Computed values

We ran r2SCAN meta-GGA on Rh on Si's site in diamond cubic Si (Fd-3m) (charge -1) (remark: such values missed their lab check; one k-point can split like atoms by about 0.3 eV; the frozen core may make Si's shifts 10 to 20% too large) and found that its mean initial-state Si 2p binding energy shift of 2 atoms at 3.9 Å from the defect centre, relative to the pristine crystal is -0.30 eV, its Si 2p binding energy shift from the defect-free crystal in the initial-state approximation, for one atom 4.0 Å from the defect centre (lower value of 2 site types at this distance) is -0.50 eV, its silicon 2p initial-state chemical shift in binding energy, referenced to the perfect lattice and averaged over the 2 atoms in the higher-valued of 2 distinct sets lying 4.0 Å from the centre of the defect is -0.37 eV and its initial-state shift in Si 2p core-electron binding energy (ΔCEBE) from its perfect-crystal value, for a single atom 4.1 Å from the defect center is -0.50 eV.